Calculated properties

| Crystal | Space group | Case | Functional | Remark | Result |
|---|---|---|---|---|---|
| fivefold site on the (01-12) surface of GaF3 | - | reaction Ga(CF3COO)* + 2 F* → Ga vacancy + GaF2(CF3COO)(g) at a top Ga atom (originally bonded to 5 F), periodic surface cell, 2.01 nm² in area | ωB97M-V//r2SCAN+rVV10 | not checked against measurements | energy to desorb the etch product 5.31 eV |
| 4H-SiC | P63mc | interstitial Mo, 4H polytype, charge +2, spin 1, about Cs symmetry, nucleus: C with 4 Si at 1.85 to 1.89 Å, 4.02 Å from the atom with the most spin, mean of 2 alike | DFT-HSE06 | the ground state is unsure | A_iso(¹³C) 6.06 MHz; ¹³C anisotropic hyperfine parameter b (A∥ = a + 2b) 1.03 MHz; net unpaired spin inside the atomic Voronoi polyhedron 0.017 electrons; N_s↑ − N_s↓ in the atom's PAW sphere 0.002 electrons; net p-electron spin within the atom's projector augmented-wave sphere 0.009 electrons |
| shorted FeCAP made of (001)-oriented Pca21 Hf0.5Zr0.5O2 and (100)-oriented, oxygen-terminated IrO2 electrodes | - | 8 cation planes thick, ordered alloy, rutile IrO2 strained to fit the film, abrupt single-domain model, polarization counted from cubic fluorite, with 1/2 O removed for each outermost cation at its top interface, polarized toward the top interface, at the interface that the polarization points away from | r2SCAN+rVV10 | not checked against measurements; an electrode reconstructed; the film became distorted at an interface; the film reconstructed here | distance between the film's outermost cation plane and the first electrode plane 1.72 angstrom; buckling of the first electrode layer 0.37 angstrom; areal charge density σ of the nearer electrode half from Bader analysis -0.77 e/nm²; Bader atomic charge averaged over the film's outermost O atoms -1.09 e; height of the film's outermost O atom relative to its last cation plane 1.50 angstrom |
| anion-doped polar o-Hf0.5Zr0.5O2 with 3.12% of the anion sites occupied by N and 1.56% of the O sites vacant as charge compensation | - | (111) film, ε_xx = ε_yy = 0%, single SQS cell (Hf16Zr16O61N2), lowest unconstrained switching pathway found, 32 f.u. switched | HSE06 on r2SCAN+rVV10 geometries | not checked against measurements | energy barrier for polarization reversal 44.1 meV per formula unit |
| PtSSe on ZrS2 with the S plane at the interface (S-Pt-Se upward), AbC BcA stacking | - | stacking written from the bottom layer up, anion sites capitalized, lattice mismatch fully accommodated by strain | DFT (LDA) | not checked against measurements | relative energy with respect to AbC AbC stacking 52.05 meV per unit cell; interlayer spacing d (between the facing atomic planes) 2.864 angstrom; ΔV (top vacuum − bottom vacuum) 697.9 mV; rigid-layer shear mode frequency 12.9 cm-1; interlayer breathing mode frequency in the rigid-layer approximation 34.8 cm-1 |
| β-gallium oxide | #12 | Ga-site As (AsGa), +1 charge state, spin-1/2, at the Ga site with 4 O neighbors at an average distance of 1.84 Å, near-Cs symmetry | PBEsol on HSE06 geometries | this charge is never the stable one | sum of As atomic spin populations 0.29 electrons; sum of Ga atomic spin populations 0.06 electrons; sum of O atomic spin populations 0.65 electrons |
| an N vacancy with added OH near the interface of Al2O3 on GaN(0001) | - | 1.5 Å into the GaN from interface 1, the Ga face, (0001), of GaN against Al2O3 | DFT-HSE06 | one site in one model; the defect moves or rebonds away from this site; includes a wider rearrangement of the stack; the passivant doesn't stay bonded at the defect; not checked against measurements | BE relative to a free OH radical (positive = bound), charge state +2 initial and final 4.05 eV; OH binding energy vs. the free radical, positive when bound, E_F at GaN mid-gap 3.37 eV; binding energy (bound if positive) w.r.t. the free OH radical, n-type limit with E_F at the CBM of GaN 3.99 eV |
| amorphous InGaO_x (In/Ga = 1/5) | - | O atom (bonded to 3 Ga; 2.57 Å from the defect) at an O vacancy holding one H (charge -1; as H on metal; the missing O was bonded to 3 Ga; nearest metals Ga at 2.0 Å, Ga at 2.2 Å, Ga at 2.2 Å, Ga at 3.4 Å and In at 3.5 Å) | HSE06 on r2SCAN geometries | such values missed their lab check; a learned potential made the glass; it may ionize in a larger cell; metals trap two of the electrons, and in HSE06 such forms are almost never as stable as charge +1 | oxygen-17 quadrupolar coupling C_Q 6.38 MHz |